With PBE+D2, we obtain for an atomically thin sheet of zirconium monochloride (ZrCl) (remark: doubtful: it includes the strain energy of another functional's geometry) an enthalpy of formation of -1.3 eV atom⁻¹.
With PW91, we obtain for trigonal CCrHfN (P3m1) (remark: not the ground state; doubtful: it includes the strain energy of another functional's geometry) an enthalpy of formation of -0.4 eV atom⁻¹.
With DFT (PBE), we obtain for monoclinic ZrNbTi2Ge4 (zirconium niobium titanium germanide) (P2/m) (2 + 2 superlattice) (remark: doubtful: it includes the strain energy of another functional's geometry) an enthalpy of formation of -0.4 eV atom⁻¹.
Calculations on TaMoW6 (R-3m) (1 + 1 superlattice) with WC (remark: doubtful: it includes the strain energy of another functional's geometry) yield an enthalpy of formation of -0.1 eV atom⁻¹.
Calculations on trigonal Al4As4BiIn2P (P3m1) (2 + 2 superlattice) with DFT (PBEsol) yield an enthalpy of formation of -0.2 eV atom⁻¹.
With DFT (r2SCAN), we obtain for rhombohedral TaNbVC2 (tantalum niobium vanadium carbide) (R3m) an enthalpy of formation of -0.6 eV atom⁻¹.
Calculations on tetragonal AgPb intermetallic (P4/mmm) (3 + 3 superlattice) with PET-OMat-S (machine-learned potential) (remark: doubtful: it relaxed to a cell whose proportions differ from the given one's by over 8%) yield an enthalpy of formation of 0.0 eV atom⁻¹.
Measurements on Ag2O (Pn-3m) find a formation enthalpy of -31.05 kJ/mol (298.15 K). Calculations on Ag2O (Fm-3m) with PBE+D3 yield an enthalpy of formation of 0.2 eV atom⁻¹.